Computed values

Calculations on Ba4SrSn5O15 in P4/mmm with r2SCAN meta-GGA yield an electronic part of the relative permittivity at the r²SCAN level of 4.25. With r2SCAN meta-GGA, we obtain for Hf$_{3}$Lu$_{4}$O$_{12}$(111) in P$\bar{1}$ an E$_{vac}$ − E$_{VBM}$ of 6.37 eV. With r2SCAN meta-GGA, we obtain for the neutral V$_\text{Sc}$ defect in Bi$_{3}$O$_{6}$Sc in R$\bar{3}$ (under scandium-rich conditions) an E$_{form}$ of 10.04 eV. Calculations on Cu$_{2}$MgSnTe$_{4}$ in I$\bar{4}$2m with DD-r²SCANH with spin-orbit coupling yield a theoretical energy band gap of 0.65 eV.